{"formula": "C2V2Zr", "sg": "R-3m, no. 166", "xc": "GGA-PBEsol", "volume [Å³ per atom]": 11.6}
{"formula": "CaCrF6In", "sg": "P312, no. 149", "xc": "r²SCAN", "volume [Å³ per atom]": 17.5}
{"formula": "CaBe", "sg": "Pmma", "xc": "PET-OMAD-S (machine-learned potential)", "volume [Å³ per atom]": 25.2}
{"formula": "CdMgO4Zn2", "sg": "I-4m2, no. 119", "case": "biaxial ε∥ = +1%, (001) plane", "xc": "r²SCAN", "volume [Å³ per atom]": 10.8}